Calculated properties

compound & space group & method & result & experimental value \\
\hline
magnesium aluminum fluoride (MgAlF$_{5}$) & Immm & r²SCAN & pressure coefficient of the band gap dE_g/dP 59.9 meV/GPa; calculated derivative of the band gap with respect to ln V -6.42 eV; calculated change in the smallest direct energy gap per unit volumetric strain -6.42 eV; bulk modulus (K) 107 GPa & - \\
C$_{10}$H$_{8}$Br$_{2}$N$_{2}$Pb & C2/c & r2SCAN+rVV10 & pressure coefficient of the band gap dE_g/dP -245 meV/GPa; calculated derivative of the band gap with respect to ln V 2.69 eV; calculated change in the smallest direct energy gap per unit volumetric strain 2.69 eV; bulk modulus (K) 11.0 GPa & - \\
sodium bismuth oxide (Na$_{3}$BiO$_{4}$) & P2/c & r²SCAN & pressure coefficient of the band gap dE_g/dP 34.9 meV/GPa; calculated derivative of the band gap with respect to ln V -2.38 eV; calculated change in the smallest direct energy gap per unit volumetric strain -2.78 eV; bulk modulus (K) 68.2 GPa & - \\
Ti$_{3}$SeCl$_{7}$ & P3 & r2SCAN+U+rVV10 & pressure coefficient of the band gap dE_g/dP -49.7 meV/GPa; calculated derivative of the band gap with respect to ln V 0.89 eV; calculated change in the smallest direct energy gap per unit volumetric strain 0.59 eV; logarithmic volume derivative of the magnetic moment 0.01; bulk modulus (K) 17.8 GPa & - \\
barium manganese bismuth oxide (Ba$_{2}$Mn$_{2}$Bi$_{2}$O) & P6$_{3}$/mmc & r2SCAN+rVV10 & pressure coefficient of the band gap dE_g/dP -14.1 meV/GPa; calculated derivative of the band gap with respect to ln V 0.63 eV; calculated change in the smallest direct energy gap per unit volumetric strain -0.60 eV; logarithmic volume derivative of the magnetic moment 0.14; bulk modulus (K) 44.4 GPa & - \\
LaYSb2O8 & I-4 & r²SCAN & pressure coefficient of the band gap dE_g/dP 20.0 meV/GPa; calculated derivative of the band gap with respect to ln V -2.60 eV; calculated change in the smallest direct energy gap per unit volumetric strain -3.59 eV; bulk modulus (K) 130 GPa & - \\
C$_{2}$H$_{6}$O$_{6}$S$_{2}$Zn & Cc & r2SCAN+rVV10 & pressure coefficient of the band gap dE_g/dP 15.8 meV/GPa; calculated derivative of the band gap with respect to ln V -0.28 eV; calculated change in the smallest direct energy gap per unit volumetric strain -0.31 eV; bulk modulus (K) 18.0 GPa & - \\
spinel cobalt ferrite & - & r2SCAN+U & pressure coefficient of the band gap dE_g/dP -21.5 meV/GPa; calculated derivative of the band gap with respect to ln V 3.94 eV; calculated change in the smallest direct energy gap per unit volumetric strain 2.14 eV; logarithmic volume derivative of the magnetic moment 0.12; bulk modulus (K) 183 GPa & bulk modulus 179.4 GPa (inverse spinel, 298 K, reciprocal of compressibility) \\